{"compound": "AuPtNb2", "space_group": "P4/mmm, no. 123", "system": "lattice parameters set to Nb2PtNi values", "method": "DFT-HSE06", "remark": "doubtful", "density of states within about 0.2 eV of the Fermi level [states/eV per atom]": 0.379, "mean Fermi velocity [10⁵ m/s]": 5.835}
{"compound": "MgCa2B2O6", "space_group": "C2/m, no. 12", "method": "AFQMC", "cohesive energy [eV/atom]": 6.154}
{"compound": "Mg4CdS2Se3", "space_group": "Imm2, no. 44", "method": "r2SCAN+SOC", "calculated smallest direct gap [eV]": 2.574}
{"compound": "GaCuHf4", "space_group": "I422, no. 97", "method": "DFT-PBEsol", "calculated band gap [eV]": 0.00}
{"compound": "MgNa2C2O6", "space_group": "R-3m, no. 166", "method": "DFT-HSE06", "calculated band gap [eV]": 5.52}
{"compound": "Zn2Cd2MgPbSe6", "space_group": "Cm, no. 8", "method": "WC", "remark": "doubtful: this method may have relaxed the cell to another structure than the given one", "mean electron effective mass [m_e]": 0.77}
{"compound": "TiSrBaSeS3", "space_group": "P21, no. 4", "method": "DFT-PBEsol", "mean electronic relative permittivity": 5.847, "long-wavelength refractive index (mean over directions)": 2.418}
{"compound": "tetragonal molybdenum digermanide", "system": "sheared by +4.5% between the [001] and [100] axes", "method": "DFT-PBEsol", "lowest optical phonon at the zone centre (negative if imaginary) [cm⁻¹]": 177.5}
{"compound": "infinite-layer CuSrO2", "space_group": "P4/mmm, no. 123", "method": "DFT-r2SCAN", "lowest optical phonon at the zone centre (negative if imaginary) [cm⁻¹]": 154.1}
{"compound": "W2SSe3", "space_group": "P-1", "method": "r2SCAN+rVV10", "density [g/cm³]": 8.534, "mean distance to the nearest neighbour [Å]": 2.476, "lattice constant a [Å]": 6.547, "lattice constant b [Å]": 6.745, "lattice constant c [Å]": 7.149, "mean distance from the W site to its 6 nearest neighbours [Å]": 2.537}
{"compound": "BiSrBaSbO6", "space_group": "Cm, no. 8", "method": "r2SCAN+D4", "hole mass (harmonic mean over directions) [m_e]": 0.889, "highest zone-centre vibration of the computed cell [cm⁻¹]": 684.3}
{"compound": "In3BP3As", "space_group": "R3m, no. 160", "method": "DFT-r2SCAN", "lowest optical phonon at the zone centre (negative if imaginary) [cm⁻¹]": 39.50}
{"compound": "AuCaBaAs", "space_group": "F-43m, no. 216", "method": "PBEsol on HSE06 bands + SOC", "remark": "doubtful: differences from other cells or methods may come from unequal k-meshes, smearings or other settings", "electron mobility at 300 K (mean over directions) [cm²/(V s)]": 355.9, "hole mobility at 300 K (mean over directions) [cm²/(V s)]": 120.2}
{"compound": "GeS2", "space_group": "I-42d", "method": "DFT-PBEsol", "remark": "without LO-TO splitting", "highest zone-center phonon frequency [cm-1]": 396}
{"compound": "Na2SiS3", "space_group": "Cmc21, no. 36", "method": "r2SCAN+D3(BJ)-ATM", "static dielectric constant": 6.2}
{"compound": "Zn4CdSe4Te", "space_group": "Cm, no. 8", "method": "DFT-PBEsol", "bulk modulus [GPa]": 58}